DFT results

- ZrO2 (polar orthorhombic Pca2₁) doped with Sr on 3.12% of the cation sublattice and charge-balanced by vacancies on 1.56% of O sites, (111) film, -2% biaxial strain, Zr31SrO63 SQS cell, homogeneous polarization switching via the tetragonal phase: r2SCAN+rVV10 average volume per cation in the transition-state structure 33.67 Å³, theoretical band gap (at the transition state) 4.00 eV
- polar orthorhombic (Pca21) Hf0.5Zr0.5O2 with Sb on 6.25% of the cation sites and compensating vacancies on 1.56% of the O sites, stress-free, one quasi-random Hf15Zr15Sb2O63 cell, lowest unconstrained path found for polarization reversal in 32 formula units: r2SCAN+rVV10 average volume per cation in the transition-state structure 33.93 Å³, theoretical band gap (at the transition state) 3.12 eV
- wurtzite Al0.67Sc0.33N alloyed with Y at 16.7% of the cation sites, (0001) film, equibiaxial strain +1%, one SQS realization, cell contents Al24Sc16Y8N48: r2SCAN+rVV10 volume per cation site 25.22 Å³, axial ratio 1.433, mean internal coordinate u 0.4168, (σ_xx + σ_yy)/2 with z along the plane normal, tensile positive 2.0 GPa
- polar Pca2₁ phase of HfO2 with 25 cat.% Sn, zero stress, one Hf24Sn8O64 SQS supercell, coherent switching, oxygen moving across the cation planes, Pbcm pathway: r2SCAN+rVV10 average volume per cation in the transition-state structure 32.36 Å³, theoretical band gap (at the transition state) 3.65 eV
- non-polar orthorhombic (Pbcn) ZrO2 with Sc on 12.5% of the cation sites and Ta on 12.5% of the cation sites, stress-free, one quasi-random Zr24Sc4Ta4O64 cell: r2SCAN+rVV10 volume per cation site 36.37 Å³
- wurtzite Al0.67Sc0.33N with Ca on 6.25% of the cation sites and compensating vacancies on 2.08% of the N sites, stress-free, one quasi-random Al29Sc16Ca3N47 cell: r2SCAN+rVV10 volume per cation site 23.66 Å³, axial ratio 1.498, mean internal coordinate u 0.4070
- ZnO in the flat-layer P6_3/mmc-type hexagonal structure (planarity imposed), with Na on 16.7% and Al on 16.7% of cation sites, stress-free, Zn32Na8Al8O48 SQS supercell, one configuration: r2SCAN+rVV10 volume per cation site 22.38 Å³, axial ratio 1.252
- Pca2₁ Hf0.5Zr0.5O2 with Al on 12.5% and Ta on 12.5% of the cation sites, zero stress, one Hf12Zr12Al4Ta4O64 SQS supercell, best unconstrained minimum-energy path found for switching 32 f.u.: r2SCAN+rVV10 (remark: the saddle is unconfirmed) average volume per cation in the transition-state structure 34.12 Å³, theoretical band gap (at the transition state) 4.33 eV
- lead-doped HfO2, antipolar orthorhombic phase (Pbca), 9.38% of cation sites doped, 4.69% of oxygen sites vacant as compensation, stress-free, Hf29Pb3O61 SQS supercell, one configuration: r2SCAN+rVV10 volume per cation site 33.86 Å³
- polar orthorhombic (Pca21) ZrO2 with Ce on 9.38% of the cation sites, stress-free, one quasi-random Zr29Ce3O64 cell, uniform polarization reversal with the polar and spacer layers swapping roles: r2SCAN+rVV10 average volume per cation in the transition-state structure 34.63 Å³, theoretical band gap (at the transition state) 2.50 eV
- Ga-doped monoclinic Hf0.5Zr0.5O2 (P21/c) with Ga on 12.5% of cation sites and charge-compensating vacancies on 3.12% of O sites, epitaxially strained to the (001) plane of the polar phase at +2% biaxial strain, in its own lowest-energy orientation, single Hf14Zr14Ga4O62 SQS: r2SCAN+rVV10 volume per cation site 34.45 Å³, (σ_xx + σ_yy)/2 with z along the plane normal, tensile positive 1.1 GPa
- layered hexagonal (held flat) GaN with Sc on 41.7% of the cation sites, clamped to the wurtzite phase's (0001) plane at -1% biaxial strain, one quasi-random Ga28Sc20N48 cell: r2SCAN+rVV10 volume per cation site 22.87 Å³, axial ratio 1.470, (σ_xx + σ_yy)/2 with z along the plane normal, tensile positive -25.7 GPa
- Hf0.5Zr0.5O2 (polar orthorhombic Pca2₁) doped with Ca on 3.12% of the cation sublattice and charge-balanced by vacancies on 1.56% of O sites, (111) film, equibiaxial strain +2%, one SQS realization, cell contents Zr16Hf15CaO63: r2SCAN+rVV10 volume per cation site 34.43 Å³, mean displacement of the anions along the polar axis from the cubic fluorite positions 0.254 angstrom, (σ_xx + σ_yy)/2 with z along the plane normal, tensile positive 6.4 GPa
- Hf0.5Zr0.5O2 (polar orthorhombic Pca2₁) doped with Ca on 6.25% of the cation sublattice and charge-balanced by vacancies on 3.12% of O sites, zero stress, one Hf15Zr15Ca2O62 SQS supercell, coherent switching, oxygen moving across the cation planes, Pbcm pathway: r2SCAN+rVV10 average volume per cation in the transition-state structure 33.22 Å³, theoretical band gap (at the transition state) 3.86 eV
- polar Pca2₁ phase of HfO2 with 6.25 cat.% Ce, epitaxially strained to the (001) plane of the polar phase at +2% biaxial strain, in its own lowest-energy orientation, single Hf30Ce2O64 SQS: r2SCAN+rVV10 volume per cation site 34.37 Å³, (σ_xx + σ_yy)/2 with z along the plane normal, tensile positive 6.3 GPa
- polar Pca2₁ phase of ZrO2 with 6.25 cat.% Ti, (001) film, biaxial strain ε = -2%, one Zr30Ti2O64 quasirandom cell, lowest-lying unconstrained +P to −P path found, 32 f.u.: r2SCAN+rVV10 average volume per cation in the transition-state structure 32.69 Å³, theoretical band gap (at the transition state) 3.48 eV
- wurtzite GaN with Sc on 16.7% of the cation sites, (0001) film at -1% biaxial strain, one quasi-random Ga40Sc8N48 cell, lowest unconstrained path found for polarization reversal in 48 formula units: r2SCAN+rVV10 average volume per cation in the transition-state structure 23.70 Å³, c/a (TS) 1.666, theoretical band gap (at the transition state) 2.52 eV
- wurtzite AlN alloyed with Lu at 33.3% of the cation sites, (0001) film, biaxial strain ε = 0%, one Al32Lu16N48 quasirandom cell, lowest-lying unconstrained +P to −P path found, 48 f.u.: r2SCAN+rVV10 average volume per cation in the transition-state structure 24.65 Å³, c/a (TS) 1.568, theoretical band gap (at the transition state) 3.26 eV
- polar orthorhombic (Pca21) HfO2 with Al on 12.5% of the cation sites and compensating vacancies on 3.12% of the O sites, with the dopants filling adjacent cation planes in turn, normal to the polar phase's a axis, stress-free, Hf28Al4O62 cell, lowest unconstrained path found for polarization reversal in 32 formula units: r2SCAN+rVV10 average volume per cation in the transition-state structure 33.26 Å³, theoretical band gap (at the transition state) 4.72 eV
- tetragonal (P42/nmc) HfO2 with Al on 12.5% of the cation sites, Si on 6.25% of the cation sites and compensating vacancies on 3.12% of the O sites, stress-free, one quasi-random Hf26Al4Si2O62 cell: r2SCAN+rVV10 (remark: the tetragonal cell is distorted, and is tetragonal only on average) volume per cation site 32.38 Å³
- HfO2 (polar orthorhombic Pca2₁) doped with Y on 12.5% of the cation sublattice and charge-balanced by vacancies on 3.12% of O sites, zero stress, single Hf28Y4O62 SQS cell, homogeneous polarization switching with polar and spacer layers interchanged: r2SCAN+rVV10 average volume per cation in the transition-state structure 33.85 Å³, theoretical band gap (at the transition state) 4.44 eV
- polar orthorhombic (Pca21) HfO2, (111) film at -2% biaxial strain, uniform polarization reversal with the polar and spacer layers swapping roles: r2SCAN+rVV10 average volume per cation in the transition-state structure 33.00 Å³, theoretical band gap (at the transition state) 5.33 eV
- wurtzite Al0.83Sc0.17N with La on 16.7% of the cation sites, stress-free, one quasi-random Al32Sc8La8N48 cell: r2SCAN+rVV10 volume per cation site 24.92 Å³, axial ratio 1.562, mean internal coordinate u 0.3898
- Zr-doped wurtzite AlN with Zr on 6.25% of cation sites and charge-compensating vacancies on 2.08% of cation sites, (0001) film, equibiaxial strain 0%, one SQS realization, cell contents Al44Zr3N48: r2SCAN+rVV10 volume per cation site 21.28 Å³, axial ratio 1.574, mean internal coordinate u 0.3876, (σ_xx + σ_yy)/2 with z along the plane normal, tensile positive 0.0 GPa